When interstitial C at the coincidence interface of tetragonal WSi2(110) with N-terminated TiN(111) (one solute atom per 0.71 nm², matched at 4:9 surface cells, rotated by 0.2°, TiN strained by 1.2% and 0.4%) is calculated with DFT-r2SCAN (remark: not checked against measurements; an idealized interface, with no sites tried inside the TiN), the free-surface segregation energy from an interstitial site in bulk WSi2 (negative if bound) (solute on the TiN fracture surface) is -3.73 eV.